Simulation summary

According to r2SCAN+U, rhombohedral Fe$_{3}$Ti(PO$_{4}$)$_{6}$ in R3, No. 146 has a d$_{NN}$(P–O) of 1.52 angstrom, a d$_{NN}$(Ti–O) of 1.93 angstrom and a d$_{NN}$(Fe–O) of 1.96 angstrom.
According to r²SCAN, tetragonal CrNiPt$_{14}$ in P4/mmm, No. 123 has a d$_{NN}$(Cr–Pt) of 2.72 angstrom, a d$_{NN}$(Ni–Pt) of 2.72 angstrom and a smallest platinum–platinum separation d$_{min}$ of 2.72 angstrom.
According to r²SCAN, cubic MgZrCoRh in F$\bar{4}$3m, No. 216 has a d$_{NN}$(Mg–Co) of 2.73 angstrom, a d$_{NN}$(Mg–Rh) of 2.73 angstrom and a d$_{NN}$(Zr–Co) of 2.73 angstrom.
At the r²SCAN level, Ba4MgIr3O12 in R-3m shows a d$_{NN}$(Ir–O) of 1.93 angstrom, a d$_{NN}$(Mg–O) of 2.08 angstrom and a d$_{NN}$(Ba–O) of 2.89 angstrom.
At the r2SCAN+U level, triclinic Yb$_{2}$CoOsO$_{6}$ in P$\bar{1}$, No. 2 shows a d$_{NN}$(Os–O) of 1.96 angstrom, a d$_{NN}$(Co–O) of 2.03 angstrom and a d$_{NN}$(Yb–O) of 2.24 angstrom.
According to r2SCAN+U, cubic Ra$_{2}$LuPuO$_{6}$ in Fm$\bar{3}$m, No. 225 has a d$_{NN}$(Pu–O) of 2.14 angstrom, a d$_{NN}$(Lu–O) of 2.21 angstrom and a d$_{NN}$(Ra–O) of 3.08 angstrom.
According to r²SCAN, rhombohedral CaTi(SO$_{4}$)$_{3}$ in R3c, No. 161 has a d$_{NN}$(S–O) of 1.44 angstrom, a d$_{NN}$(Ti–O) of 1.94 angstrom and a d$_{NN}$(Ca–O) of 2.29 angstrom.
According to r2SCAN+rVV10, triclinic C$_{13}$H$_{12}$Cl$_{2}$N$_{2}$OZn in P$\bar{1}$, No. 2 has a d$_{NN}$(H–C) of 1.08 angstrom, a d$_{NN}$(N–C) of 1.29 angstrom, a d$_{NN}$(C–O) of 1.33 angstrom, a d$_{NN}$(N–Zn) of 2.04 angstrom and a d$_{NN}$(Zn–Cl) of 2.20 angstrom.
According to r²SCAN, tetragonal Y$_{5}$NiCu$_{4}$ in P4/mmm, No. 123 has a d$_{NN}$(Y–Ni) of 2.94 angstrom and a d$_{NN}$(Y–Cu) of 2.98 angstrom.
At the r²SCAN level, rhombohedral Cr$_{2}$GeN in R$\bar{3}$m, No. 166 shows a d$_{NN}$(Cr–N) of 2.04 angstrom and a d$_{NN}$(Cr–Ge) of 2.66 angstrom.
At the r2SCAN+U level, tetragonal MgMnSi$_{4}$O$_{10}$ in P4/ncc, No. 130 shows a d$_{NN}$(Si–O) of 1.60 angstrom, a d$_{NN}$(Mg–O) of 2.07 angstrom and a d$_{NN}$(Mn–O) of 2.12 angstrom.
According to r²SCAN, cubic Ra$_{2}$MgMoO$_{6}$ in Fm$\bar{3}$m, No. 225 has a d$_{NN}$(Mo–O) of 1.94 angstrom, a d$_{NN}$(Mg–O) of 2.17 angstrom and a d$_{NN}$(Ra–O) of 2.91 angstrom.